Q: What does optB88-vdW give for NbMo15 (space group Pm-3m, No. 221)?
A: The density of states within about 0.4 eV of the Fermi energy is 0.633 states/eV per atom.

Task: estimate the PBEsol result for Ca2Pd4Ga3Si (space group P-4m2, No. 115).
Answer: density of states within about 0.4 eV of the Fermi energy 0.448 states/eV per atom

Task: estimate the PBEsol result for Pb substituting for Sb in CaPt7Sb2P2 (space group I4/mmm) (1 in 4).
Answer: density of states within about 0.4 eV of the Fermi energy 0.357 states/eV per atom

Q: What does N12 give for Sr2Ca2Si3GeN4 (space group Pm, No. 6)?
A: The density of states within about 0.4 eV of the Fermi energy is 0.196 states/eV per atom.

Task: estimate the v2-sregTM result for an arsenic atom occupying a silicon lattice site (As_Si) (site 1 of 3) in Ti4Si3Ge (space group P2/m, No. 10) (8.33% As substitution).
Answer: density of states within about 0.4 eV of the Fermi energy 0.576 states/eV per atom

Task: estimate the r²SCAN result for a platinum atom occupying a tantalum lattice site (Pt_Ta) in A15 Ta3Au (1 of 24 replaced).
Answer: density of states within about 0.4 eV of the Fermi energy 0.931 states/eV per atom

Task: estimate the r²SCAN result for Ba2UCoO6 (space group Fm-3m, No. 225) (remark: doubtful).
Answer: density of states within about 0.4 eV of the Fermi energy 0.454 states/eV per atom and spin polarization near EF -77.56 %

Q: What does rVV10 give for a neutral Se vacancy (site 7 of 9) in Sn2Pt3SSe9 (space group P3m1) (45-atom cell)?
A: The density of states within about 0.4 eV of the Fermi energy is 0.215 states/eV per atom.

Q: What does r²SCAN-L give for a copper atom occupying a palladium lattice site (Cu_Pd) (13-fold site) in Pd6Al5 (space group C2/m, No. 12) (1 of 18 replaced)?
A: The density of states within about 0.4 eV of the Fermi energy is 0.368 states/eV per atom.

Task: estimate the PBEsol result for a neutral nitrogen interstitial (N_i) in CoAl2 (space group P4/mmm, No. 123) (24 atoms/cell).
Answer: density of states within about 0.4 eV of the Fermi energy 0.384 states/eV per atom

Q: What does AM05 give for a chromium atom occupying a tantalum lattice site (Cr_Ta) in TaAu4 (space group C2/m, No. 12) (1 of 6 replaced)?
A: The density of states within about 0.4 eV of the Fermi energy is 0.574 states/eV per atom, the spin polarization near EF is 6.56 %, the total spin moment per cell is 4.436 Bohr magnetons and the largest single-site spin moment (m_max) is 3.886 Bohr magnetons.

Q: What does rev-vdW-DF2 give for Hf3ZrSe6Te2 (space group P2/m, No. 10)?
A: The density of states within about 0.4 eV of the Fermi energy is 0.170 states/eV per atom.

Q: What does r²SCAN+rVV10 give for a neutral nickel monovacancy (V_Ni) in YNi4In (space group F-43m, No. 216) (24 atoms/cell)?
A: The density of states within about 0.4 eV of the Fermi energy is 0.767 states/eV per atom.

Q: What does SG4 give for an indium atom occupying a gallium lattice site (In_Ga) in BaAu2GaGe (space group Cmme, No. 67) (1 of 6 replaced)?
A: The density of states within about 0.4 eV of the Fermi energy is 0.504 states/eV per atom.

Q: What does HSEsol give for Ba2Pd3Ga4Sn (space group C222)?
A: The density of states within about 0.4 eV of the Fermi energy is 0.453 states/eV per atom.

Task: estimate the r²SCAN+rVV10 result for a nitrogen atom occupying an oxygen lattice site (N_O) in Hf6O (space group C2/m, No. 12) (1 of 4 replaced).
Answer: density of states within about 0.4 eV of the Fermi energy 0.590 states/eV per atom